Computed values

orthorhombic copper germanide (with the a axis shorter than b) was studied in DFT (r2SCAN) (remark: not checked against measurements), where its Sharvin conductance per unit area through the (111) plane equals 0.795 ×10¹⁵ S/m² and its ballistic conductance per area, mean over all planes equals 0.788 ×10¹⁵ S/m².
TaPd2 (Immm, #71) (r2SCAN structure, axes a < b < c) was studied in hybrid DFT (HSE06), where its Sharvin conductance per unit area through the (111) plane equals 0.869 ×10¹⁵ S/m².
Li2PtH2 (Immm, #71) (r2SCAN structure, axes a < b < c) was studied in DFT (r2SCAN), where its Sharvin conductance per unit area through the (111) plane equals 0.360 ×10¹⁵ S/m².
Within hybrid DFT (HSE06), YCd3 (Cmcm, #63) (r2SCAN structure, axes c < a < b) is found to have a Sharvin conductance per unit area through the (111) plane of 0.518 ×10¹⁵ S/m².
Within DFT (PBEsol), BaAg (Pnma, #62) (r2SCAN structure, axes b < c < a) is found to have a Sharvin conductance per unit area through the (111) plane of 0.283 ×10¹⁵ S/m².
Within LAK, CaAg (Cmcm, #63) (r2SCAN structure, axes a < c < b) is found to have a Sharvin conductance per unit area through the (001) plane of 0.646 ×10¹⁵ S/m², a Sharvin conductance per unit area through the (100) plane of 0.458 ×10¹⁵ S/m², a Sharvin conductance per unit area through the (010) plane of 0.510 ×10¹⁵ S/m², a Sharvin conductance per unit area through the (110) plane of 0.481 ×10¹⁵ S/m², a Sharvin conductance per unit area through the (101) plane of 0.600 ×10¹⁵ S/m² and a Sharvin conductance per unit area through the (011) plane of 0.640 ×10¹⁵ S/m².
Mg2Ni3Si (R-3m, #166) was studied in DFT (PBEsol) (remark: not checked against measurements), where its Sharvin conductance per unit area through the (0001) plane equals 0.663 ×10¹⁵ S/m², its Sharvin conductance per unit area through the (10-10) plane equals 0.330 ×10¹⁵ S/m², its Sharvin conductance per unit area through the (11-20) plane equals 0.323 ×10¹⁵ S/m², its Sharvin conductance per unit area through the (10-11) plane equals 0.350 ×10¹⁵ S/m² and its ballistic conductance per area, mean over all planes equals 0.447 ×10¹⁵ S/m².
Within DFT (PBEsol), PtPb4 (P4/nbm, #125) (r2SCAN structure) is found to have a Sharvin conductance per unit area through the (001) plane of 0.494 ×10¹⁵ S/m², a Sharvin conductance per unit area through the (100) plane of 0.460 ×10¹⁵ S/m², a Sharvin conductance per unit area through the (110) plane of 0.464 ×10¹⁵ S/m², a Sharvin conductance per unit area through the (101) plane of 0.502 ×10¹⁵ S/m² and a Sharvin conductance per unit area through the (111) plane of 0.497 ×10¹⁵ S/m².
Within hybrid DFT (HSE06), BaCd (Pm-3m, #221) (r2SCAN structure) is found to have a Sharvin conductance per unit area through the (001) plane of 0.424 ×10¹⁵ S/m², a Sharvin conductance per unit area through the (110) plane of 0.461 ×10¹⁵ S/m² and a Sharvin conductance per unit area through the (111) plane of 0.484 ×10¹⁵ S/m².
Within TASK, B19 MoRh (Pmma, #51) (remark: not checked against measurements; the lattice has imaginary phonons at 295 K in one or more functionals) is found to have a Sharvin conductance per unit area through the (111) plane of 1.28 ×10¹⁵ S/m² and a ballistic conductance per area, mean over all planes of 1.20 ×10¹⁵ S/m².
Within LAK, MnP-type palladium monosilicide (r2SCAN structure, axes b < a < c) is found to have a Sharvin conductance per unit area through the (001) plane of 0.462 ×10¹⁵ S/m², a Sharvin conductance per unit area through the (100) plane of 0.620 ×10¹⁵ S/m², a Sharvin conductance per unit area through the (010) plane of 0.498 ×10¹⁵ S/m², a Sharvin conductance per unit area through the (110) plane of 0.545 ×10¹⁵ S/m², a Sharvin conductance per unit area through the (101) plane of 0.588 ×10¹⁵ S/m² and a Sharvin conductance per unit area through the (011) plane of 0.505 ×10¹⁵ S/m².
Within LAK, cubic SrNbO3 (r2SCAN structure) is found to have a Sharvin conductance per unit area through the (001) plane of 0.451 ×10¹⁵ S/m², a Sharvin conductance per unit area through the (110) plane of 0.516 ×10¹⁵ S/m² and a Sharvin conductance per unit area through the (111) plane of 0.532 ×10¹⁵ S/m².
Within DFT (PBEsol), LuNiC2 (Amm2) (r2SCAN structure, axes a < b < c) (remark: the lattice has imaginary phonons at 295 K in one or more functionals) is found to have a Sharvin conductance per unit area through the (001) plane of 0.199 ×10¹⁵ S/m², a Sharvin conductance per unit area through the (100) plane of 0.584 ×10¹⁵ S/m², a Sharvin conductance per unit area through the (010) plane of 0.267 ×10¹⁵ S/m², a Sharvin conductance per unit area through the (110) plane of 0.470 ×10¹⁵ S/m², a Sharvin conductance per unit area through the (101) plane of 0.511 ×10¹⁵ S/m² and a Sharvin conductance per unit area through the (011) plane of 0.245 ×10¹⁵ S/m².
Zr2Si (I4/mcm) was studied in DFT (r2SCAN) (remark: not checked against measurements), where its Sharvin conductance per unit area through the (001) plane equals 0.525 ×10¹⁵ S/m², its Sharvin conductance per unit area through the (100) plane equals 0.295 ×10¹⁵ S/m², its Sharvin conductance per unit area through the (110) plane equals 0.291 ×10¹⁵ S/m², its Sharvin conductance per unit area through the (101) plane equals 0.460 ×10¹⁵ S/m², its Sharvin conductance per unit area through the (111) plane equals 0.423 ×10¹⁵ S/m² and its ballistic conductance per area, mean over all planes equals 0.389 ×10¹⁵ S/m².
Within LAK, Td-niobium iridium tetratelluride (r2SCAN structure, axes a < b < c) (remark: without dispersion, so weakly bound layers or chains may lie too far apart; its Fermi surface is small, so slight doping could change this greatly) is found to have a Sharvin conductance per unit area through the (111) plane of 0.0561 ×10¹⁵ S/m².
Within hybrid DFT (HSE06), hexagonal tantalum disilicide (remark: not checked against measurements) is found to have a Sharvin conductance per unit area through the (0001) plane of 0.341 ×10¹⁵ S/m², a Sharvin conductance per unit area through the (10-10) plane of 0.365 ×10¹⁵ S/m², a Sharvin conductance per unit area through the (11-20) plane of 0.382 ×10¹⁵ S/m², a Sharvin conductance per unit area through the (10-11) plane of 0.389 ×10¹⁵ S/m² and a ballistic conductance per area, mean over all planes of 0.381 ×10¹⁵ S/m².